First-principles data

mBEEF run on Fe1 Ge1 Hf1(100) in I4/mmm, tetragonal, 3.7 Å film finished: density of states N(E) averaged over approximately EF ± 0.2 eV = 0.758 states/eV per atom, spin polarization ratio near the Fermi energy = -15.82 %, largest atomic spin magnetic moment = 2.123 μ_B